PSG with a 1:8 P:Si atomic ratio (modeled as Si32P4O74), reaction P-O + HBr → P-Br + H-O of one molecule with one P-O bond, pre-reaction complex at one 1.6 Å bond chosen for a low-energy transition state, attacked P bonded to 4 O, leaving O bonded to 2 P, P–O–P angle 133° | r2SCAN+rVV10 (remark: the glass is a bond-switching model) | net Bader charge of the phosphorus atom under attack 3.80 e | Bader effective charge of the departing O atom -1.57 e | Bader charge of the bromine from the molecule -0.57 e | QTAIM charge of the transferred H atom 0.51 e